formula  case  functional  remark  result
gas-phase reaction GaMe(OH)2 → GaMe(OH) + OH  -  ωB97M(2)//PBE0-D3(BJ)  not checked against measurements  bond dissociation enthalpy at 298 K 443.2 kJ/mol
the gas-phase reaction AlCl3(NHMe2) → AlCl3 + HNMe2  -  ωB97M-V//PBE0-D3(BJ)  this method missed its lab check  bond dissociation enthalpy at 298 K 181.5 kJ/mol; G(products) − G(reactants) at 298 K and 1 bar 132 kJ/mol; G(products) − G(reactants) at 500 K and 1 bar 98 kJ/mol; G(products) − G(reactants) at 700 K and 1 bar 64 kJ/mol
the gas-phase reaction SnCl3(NEtMe) → SnCl2(NEtMe) + Cl  -  ωB97M-V//PBE0-D3(BJ)  -  bond dissociation enthalpy at 298 K 327.7 kJ/mol; G(products) − G(reactants) at 298 K and 1 bar 282 kJ/mol; G(products) − G(reactants) at 500 K and 1 bar 251 kJ/mol; G(products) − G(reactants) at 700 K and 1 bar 220 kJ/mol
the gas-phase reaction GaCl3(py) → GaCl3 + pyridine  py: pyridine  PBE0-D3(BJ)  this method missed its lab check  bond dissociation enthalpy at 298 K 143.2 kJ/mol; reaction entropy ΔSr (298 K, 1 bar) 151 J/(mol K)
gas-phase reaction ZrCl2(NH2)2 → ZrCl2(NH2) + NH2  -  PBE0-D3(BJ)  not checked against measurements  bond dissociation enthalpy at 298 K 403.8 kJ/mol; reaction entropy ΔSr (298 K, 1 bar) 153 J/(mol K)
gas-phase reaction Sb(OMe)3 → Sb(OMe)2 + OMe  -  ωB97M(2)//PBE0-D3(BJ)  not checked against measurements  bond dissociation enthalpy at 298 K 323.6 kJ/mol
the gas-phase reaction GaI3 → GaI2 + I  -  CCSD(T)//PBE0-D3(BJ)  not checked against measurements  bond dissociation enthalpy at 298 K 272.1 kJ/mol
gas-phase reaction Ru(Me-amd)2(CO)2 → Ru(Me-amd)2(CO) + CO  Me-amd: N,N'-dimethylacetamidinato  r²SCAN-D4//PBE0-D3(BJ)  this method missed its lab check  bond dissociation enthalpy at 298 K 202.4 kJ/mol
gas-phase reaction Y(hmds)3 → Y(hmds)2 + hmds  hmds: bis(trimethylsilyl)amido  ωB97M-V//PBE0-D3(BJ)  not checked against measurements; the functionals disagree widely  bond dissociation enthalpy at 298 K 514.7 kJ/mol; G(products) − G(reactants) at 298 K and 1 bar 438 kJ/mol; G(products) − G(reactants) at 500 K and 1 bar 385 kJ/mol; G(products) − G(reactants) at 700 K and 1 bar 333 kJ/mol
gas-phase reaction TaCl4(NiPr2) → TaCl4 + NiPr2  -  ωB97M(2)//PBE0-D3(BJ)  not checked against measurements  bond dissociation enthalpy at 298 K 321.9 kJ/mol
the gas-phase reaction TaCl3(OiPr)2 → TaCl2(OiPr)2 + Cl  -  ωB97M(2)//PBE0-D3(BJ)  -  bond dissociation enthalpy at 298 K 411.1 kJ/mol
gas-phase reaction GeH3(NH2) → GeH2(NH2) + H  -  CCSD(T)//PBE0-D3(BJ)  -  bond dissociation enthalpy at 298 K 344.1 kJ/mol